Computed values

crystal	space group	system	theory	remark	result
7-cation-layer free-standing (0001) slab of hexagonal wurtzite ZnO (P63mc)	-	2×2 cell, with 2 × (OH⁻ added on the positive face and H⁺ added on the negative face), doped with 1 Ga for Zn and 1 N for O per 36 Å² cell, dopants in the middle layers	r²SCAN+rVV10	not checked against measurements	mean effective coordination number of Ga 3.9; mean bond length of Ga 1.889 Å; mean Bader charge of Ga 1.78 e; mean number of cations bound to N 4; mean bond length of N 1.920 Å; mean Bader charge of N -1.53 e
bare surface of noncrystalline Al2O3	-	etch step *AlBr + HBr(g) → *AlBr-Br + H (on 1 Br) (HBr splitting its H-Br bond; once the site has reacted with 1 HBr), site Al initially bonded to O (1.71 Å), O (1.79 Å), O (1.82 Å) and Br (2.27 Å), 1.11 nm² cell	r²SCAN+rVV10	not checked against measurements; one patch of a glass that a learned potential made; other bonds change too	energy of the same dissociation (from the separated reactants to its lowest product found, which may be bonded otherwise than in the equation) -0.33 eV
V_O–N complex near the a-HfO2/a-Al2O3 interface	-	in the amorphous Al2O3, 0.1 Å away from interface 1	TASK	one site in one model; one charge is only metastable; the glass itself may hold the carrier; the defect moves or rebonds away from this site; a nearby site is lower; a lower state of another sort isn't counted; includes a wider rearrangement of the stack; an unsure charge correction; its depth differs with its charge; the same calculation in HSE06 missed its lab check	transition level above valence band of amorphous HfO2 (+5/+4) -0.11 eV
zinc-blende GaP	F-43m	Si on P's site, charge 0, spin 1/2, about Cs symmetry, nucleus: Ga with 3 P at 2.34 to 2.36 Å and 1 Si at 2.45 Å, 2.45 Å from the atom with the most spin	DD-PBE0 on HSE06 geometries	probably depends on the cell's size; sensitive to the k-mesh; the isotropic part lacks core polarization	isotropic ⁶⁹Ga hyperfine coupling a 26.6 MHz; axial ⁶⁹Ga hyperfine coupling b (A∥ = a + 2b) 30.5 MHz
reaction Al(hfac)Cl2* → Al(hfac)Cl* + Cl* on Al/Cu-terminated η2-CuAl(001) (axes b < c < a)	-	hfac: hexafluoroacetylacetonate	rev-vdW-DF2	this method missed its lab check	activation barrier from the adsorbed reactant 0.05 eV; energy of the transition state relative to the gas-phase reactant -3.09 eV
a-InGaZnO4 surface at a coverage of 6.9 OH/nm²	-	those unreacted O-H bonds that were held in place (4 per cell) around the step O-H* + O-ZnEt* → (O)2Zn* + C2H6 (earlier: ZnEt2 binds at O-H and loses Et as C2H6), cell area 1.2 nm²	finite-field PBEsol	not checked against measurements; one small patch, and a learned potential made the glass; the product may have lower forms; each bond is taken as a local mode	summed infrared intensity of their stretches (after the step, field normal to the surface) 44 km/mol
SiO2(101) (α-cristobalite, 4.9 single silanols/nm²)	-	band of the C-N stretch of N bonded to C and Mo (mixed with the rock of CH3 bonded to C; skeletal bend at C bonded to three C and N; the lower in wavenumber of 2 such; one mode per cell) at the reacting site after the step O-H* + Mo(NtBu)2(NMe2)2 → O-Mo(NtBu)2(NMe2)* + HNMe2, cell area 1.6 nm²	DFT (PBEsol)	the product may have lower forms	mean length of the stretching bonds 1.451 Å
clean, distorted cubic TaN(100) surface	-	Si atom (bonded to 2 H and 2 N, and to N of the surface) of intact adsorbed SiH2(NEt2)2, adsorbed at a surface density of 0.65 × 10¹⁴ per cm²	PBEsol ΔSCF on r²SCAN+rVV10 geometries	its lab check passed, but had no case like this; the thin slab distorts; the surface is metastable, as it has a lower form; the slab is probably too thin, so it may be 0.4 eV off	core-level Si 2p3/2 binding energy (from the Fermi level, calibrated to one measured line) 102.03 eV
hexagonal lanthanum sesquioxide	-	defect pair of substitutional hafnium on the lanthanum site and substitutional hafnium on the lanthanum site (HfLa–HfLa), energetically preferred configuration in each charge state	hybrid DFT (HSE06)	its two charges lie on unlike sites or axes; not checked against measurements	transition level above valence band (0/-2) 5.11 eV
reaction Ru(cymene)(chd)* → Ru(chd)* + cymene* on Ru(0001) precovered with 3.8 NH per nm²	-	1.59 nm² cell, chd: 1,3-cyclohexadiene, cymene: p-cymene	r²SCAN+rVV10//rev-vdW-DF2	the same calculation in rev-vdW-DF2 missed its lab check on clean surfaces' barriers; the clean surface's value is doubtful; DFT didn't follow the whole path; the saddle is mainly another motion than the bond's breaking; it binds differently on the clean surface	energy of the transition state less that on the clean surface, both relative to the gas 0.86 eV
a single Co adatom on Si(100)-(2×1), with one Cl on each dimer atom	-	-	transition-state theory on rev-vdW-DF2 with r²SCAN+rVV10's prefactor	the same calculation in r2SCAN+rVV10 missed its lab check on barriers; it lies within the top layers, so is no ordinary adatom; the saddle lies beneath the surface; functionals disagree on its spin	rate per path of hopping in the easiest direction (25 °C) 7.7e-07 s⁻¹; rate per path of hopping in the easiest direction (100 °C) 0.0045 s⁻¹; rate per path of hopping in the easiest direction (250 °C) 90 s⁻¹; rate per path of hopping in the easiest direction (400 °C) 22000 s⁻¹
unpassivated GaN(10-10) surface	-	etch step *GaBr + HBr(g) → *GaBr-Br + H (on 1 N), where Br is shared with Ga (HBr splitting its H-Br bond; once the site has reacted with 1 HBr), 0.99 nm² surface cell	HSE06-D3(BJ)//r²SCAN+rVV10	-	calculated gap of the thin slab with its surface states (before the step) 2.90 eV; highest occupied level of the slab (before the step, relative to vacuum) -6.81 eV; lowest unoccupied level of the slab (before the step, relative to vacuum) -3.91 eV
reaction Rh(acac)(cod)* → Rh(cod)* + acac* on Rh(100)	-	acac: acetylacetonate, cod: 1,5-cyclooctadiene	rev-vdW-DF2	this method puts whole depositions too far uphill	reaction energy (each species adsorbed separately) -0.29 eV
monoclinic HfO2	P21/c	Sn on Hf's site next to Sn on Hf's site, charge +1, spin 1/2, about C1 symmetry, nucleus: Sn with 6 O at 2.03 to 2.20 Å, part of the defect, 3.88 Å from the atom with the most spin	hybrid DFT (HSE06)	the isotropic part lacks core polarization	principal ¹¹⁹Sn hyperfine value (smallest in size) 16.0 MHz; principal ¹¹⁹Sn hyperfine value (middle in size) 16.4 MHz; principal ¹¹⁹Sn hyperfine value (largest in size) 17.5 MHz
a-Ga2O3	-	H atom (of a hydroxyl; nearest O at 0.991 and 1.68 Å; its O has Ga at 1.86 Å (which has 4 O), Ga at 1.91 Å (5 O)) at interstitial H (charge -1; as a hydroxyl; nearest metals Ga at 2.5 Å, Ga at 2.5 Å, Ga at 2.7 Å, Ga at 3.2 Å and Ga at 3.2 Å)	LAK on r²SCAN geometries	such values missed their lab check, which had only other elements; a learned potential made the glass; metals trap two of the electrons	quadrupole coupling C_Q of ²H 0.209 MHz; field-gradient asymmetry η 0.10
zinc-blende GaAs	F-43m	Os on Ga's site, net spin 0 μB at charge +1 and 1 μB at charge 0	DFT (r2SCAN)	such values missed their lab check	relaxation energy (charge +1, from the geometry of charge 0) 0.13 eV; Huang Rhys factor (charge +1, from the geometry of charge 0) 9.2; effective phonon energy (charge +1, along the +1/0 configuration coordinate) 14 meV; relaxation energy (charge 0, from the geometry of charge +1) 0.13 eV; Huang Rhys factor (charge 0, from the geometry of charge +1) 9.1; effective phonon energy (charge 0, along the +1/0 configuration coordinate) 14 meV
rearranged form of bare monoclinic ZrO2(001), after replacing 5.6 O per nm² by 2 Br each	-	reaction O(surface) + 2 HBr(g) → 2 Br(surface) + H2O(g), 1.07 nm² cell	r²SCAN+rVV10	not checked against measurements; a rebuilt layer, which a real surface needn't reach	mean reaction energy (from zero up to this coverage) -1.31 eV; mean reaction energy (from 2.8 per nm² up to this coverage) -0.65 eV
amorphous In-Ga-Zn oxide (In:Ga:Zn = 1:3:6)	-	Zn atom (bonded to 5 O; to 4 O without the defect; 2.40 Å from the defect) at interstitial H (charge -1; as a hydroxyl; nearest metals Zn at 2.4 Å, In at 2.6 Å, Ga at 2.6 Å, Ga at 2.6 Å and Zn at 2.7 Å)	HSE06 on r²SCAN geometries	such values missed their lab check; a learned potential made the glass; metals trap two of the electrons, and in HSE06 such forms are almost never as stable as charge +1	quadrupole coupling C_Q of ⁶⁷Zn -38.2 MHz
HfNF3 adsorbate on the Hf/N-terminated HfN(100) facet	-	-	RPBE//rev-vdW-DF2	the same calculation in rev-vdW-DF2 missed its lab check	formation energy (against Hf(s), HF(g), NH3(g) and H2(g)) -7.02 eV
rutile titanium(IV) oxide	P42/mnm	substitutional cobalt on the titanium site (CoTi), net magnetization 2 μB (q = +1), 1 μB (q = 0)	DD-r²SCAN	one charge is never the lowest (negative U); the same atoms are lower as another defect; depends on the cell's size	mass-weighted displacement ΔQ between the charge states (+1/0) 4.22 amu^½ Å; largest displacement of an atom between the charge states (+1/0) 0.25 Å
CH3O adsorbed on the Mo(110) surface precovered with 8.9 × 10^14 Cl atoms/cm²	-	surface cell area 1.12 nm²	r²SCAN+rVV10//rev-vdW-DF2	the same calculation in rev-vdW-DF2 missed its lab check on clean surfaces; the layer rearranges into a higher form than its reference, and a lower one may exist	formation energy (against CH4(g), H2O(g) and H2(g)) 0.29 eV; change in adsorption energy from the clean surface (positive if weaker) 0.86 eV
Mo atom dissolved interstitially in amorphous Y2Si2O7	-	net charge 0, mean of the cells	DFT (r2SCAN)	a learned potential made the glass	Bader charge of Mo (at the start of migration) 1.08 e; net spin moment (at the start of migration) 3 μB; distance from Mo to its nearest atom (at the start of migration) 1.98 Å; strain energy of the glass (at the start of migration) 7.21 eV
Ga-Zn-O in the amorphous phase (Ga:Zn at. ratio 1:1)	-	O atom (of a hydroxyl; neighbours Ga at 1.88 Å (which has 5 O), Zn at 2.02 Å (4 O); H at 0.994 Å; 0.99 Å from the defect) at interstitial H (charge +1; as a hydroxyl; nearest metals Zn at 2.2 Å, Ga at 2.3 Å, Zn at 2.4 Å, Zn at 2.6 Å and Ga at 2.6 Å), 1 eV broadening applied, energy calibrant: measured ZnO peak	r²SCAN with a full core hole	such values missed their lab check; a learned potential made the glass	onset of the O K-edge absorption (where the cross-section reaches 0.25 Mb) 533.83 eV; centroid of the O K-edge absorption (over 528 to 548 eV) 539.43 eV; peak energy of the O K-edge absorption (the only peak) 538.7 eV
aqueous conversion of [Ti(H2PO4)(H2O)5]²⁺ (octahedral, doublet, ligand bound by 1 phosphoryl O, protonated at phosphoryl O ×2) to [Ti(H2PO4)(H2O)6]²⁺ (pentagonal bipyramidal, doublet, ligand bound by 1 phosphoryl O, protonated at phosphoryl O ×2)	-	balanced by liquid water; ligand, in any protonation state: phosphate	ωB97M-V/SMD//B3LYP-D4 with 12 explicit outer waters and a learned potential's vibrations	not checked against measurements; unsure by about 10 kJ/mol	standard Gibbs energy change at 25 °C 24.0 kJ/mol